Calculations on Ge2SnS2Se (space group Imm2, #44) with GGA-PBEsol yield a formation energy per atom of -0.3 eV per atom.
With GGA-PBEsol, we obtain for BaAl2ZrO6 (space group R32) (at 4 GPa) (remark: without LO-TO splitting) a highest optical phonon frequency at Γ of 770 cm⁻¹.
With LDA, we obtain for CrFePtNi (space group Pmm2, #25) a calculated bandgap of 0.0 eV.
With PET-OMat-S (machine-learned potential), we obtain for layered perovskite K2MnF4 a volume of 17 A^3/atom.
Calculations on TaW2SnSe3S5 (space group P3m1) (+2.4% biaxial strain in the (0001) plane, other dimensions held) with vdW-DF-cx yield a calculated bandgap of 0.0 eV.
With GGA-PBEsol, we obtain for Rh a bulk modulus B of 292 GPa. When it is measured, the bulk modulus is 269 GPa.
With revPBE, we obtain for GeHfO4 (space group Cmmm, #65) a conduction-band effective mass of 0.29 mₑ.
With r²SCAN, we obtain for GeSnO4 (space group P63mc, #186) a formation energy per atom of -1.5 eV per atom.
Calculations on SnGe5Se2Te4 (space group Cm, #8) (+2% [001] uniaxial strain) with r2SCAN+rVV10 yield a calculated Eg^dir of 0.692 eV.
With GGA-PBE, we obtain for CoTa2 (space group Fm-3m, #225) (cell parameters taken from CoCu2) a density of electronic states g(E) within roughly 0.2 eV on either side of the Fermi level of 1.201 states/eV per atom, a ⟨vF⟩ of 3.842 10⁵ m/s and a maximum local spin moment of 0.000 Bohr magnetons.
Calculations on Ba4CaZr5O15 (space group Cmmm) with r2SCAN0 yield a calculated bandgap of 5.8 eV.
With GGA-PBE, we obtain for Li3Te4TaO12 (space group P1, #1) (-2.25% (001) biaxial strain, out-of-plane dimension fixed) (remark: doubtful) an E_strained − E_unstrained of 3.644 meV atom⁻¹.
With GGA-PBEsol, we obtain for EuSiCO (space group P3m1) a formation energy per atom of -0.3 eV per atom.
With r²SCAN, we obtain for SrTiO3 (space group P4mm, #99) (remark: doubtful: it includes the strain energy of another functional's geometry) an energy difference ΔE with respect to the Pm-3m phase of -0.05 meV atom⁻¹.
Calculations on H2FeSeO5 (space group C2/c, #15) with MACE-MPA-0 (machine-learned potential) yield a lowest optical phonon frequency at Γ (imaginary shown as negative) of 52.90 cm⁻¹.
With GGA-PBE, we obtain for rhombohedral CsGeCl3 (biaxial ε∥ = -0.75%, (0001) plane) an out-of-plane strain normal to (0001) of 0.793 %.